First-principles data

Compound, System, Theory, Remark, Weakest principal silicon-29 hyperfine coupling [MHz], Middle principal silicon-29 HFC value by magnitude [MHz], Silicon-29 hyperfine interaction along the principal axis of strongest coupling [MHz]
Si-I, "Sb–Se complex (SbSi–SeSi), charge 0, spin 1/2, about C3v symmetry, nucleus: Si with 4 Si at 2.35 to 2.36 Å, 3.86 Å from the atom with the most spin, mean of 3 alike", hybrid DFT (HSE06), probably depends on the cell's size; the isotropic part lacks core polarization, -13.7, -13.9, -16.2